According to r2SCAN+U shifted to the HSE06 gap, triclinic Ti5O8 [P1] has a n at 589 nm along the indicatrix axis 21° from the crystallographic c axis of 2.61, an index of refraction at 589 nm along a principal axis tilted 47° from a of 3.09 and an index of refraction at 589 nm along a principal axis tilted 52° from a of 3.16. At the r2SCAN+U shifted to the HSE06 gap level, monoclinic Li4BiMnO6 [C2] shows a n at 589 nm along the indicatrix axis 35° from the crystallographic c axis of 2.03, a n(589 nm) at 5° from the b axis of 2.10 and an index of refraction at 589 nm along a principal axis tilted 16° from a of 2.22. According to r2SCAN+rVV10 shifted to the HSE06 gap, monoclinic Na3LaPu2Te6 [C2/m] has a n(589 nm) nearly ⊥ ab of 2.58, an index of refraction at 589 nm along a principal axis tilted 5° from a of 2.96 and a n (E ∥ b, λ = 589 nm) of 3.01. At the r2SCAN shifted to the HSE06 gap level, orthorhombic ZnPdPt2O6 [Cmmm] shows a refractive index n along [100] at λ = 589 nm of 2.91, a n (E ∥ b, λ = 589 nm) of 2.97 and a nc(589 nm) of 3.17. According to r2SCAN shifted to the HSE06 gap, hexagonal AgCrSe2 [P63/mmc] has an ordinary index no at 589 nm (E ⊥ c) of 3.50 and a nc(589 nm) of 3.66. At the r2SCAN shifted to the HSE06 gap level, Ca2YNpN4 [P2/m] shows a n at 589 nm along the indicatrix axis 30° from the crystallographic c axis of 2.62, an index of refraction at 589 nm along a principal axis tilted 12° from a of 2.90 and a n (E ∥ b, λ = 589 nm) of 3.03. At the r2SCAN shifted to the HSE06 gap level, SrBi2Ta2O9 [Aea2] shows a refractive index n along [100] at λ = 589 nm of 2.23, a n (E ∥ b, λ = 589 nm) of 2.23 and a nc(589 nm) of 2.25. Experimentally, SrBi2Ta2O9 (Cmc21) has a refractive index of 2.25 (film, at 1064 nm). According to r2SCAN+rVV10 shifted to the HSE06 gap, Cs3Pr2NdSe6 [C2/m] has a refractive index at 589 nm normal to the ab plane of 2.36, a refractive index n along [100] at λ = 589 nm of 2.49 and a n (E ∥ b, λ = 589 nm) of 2.49.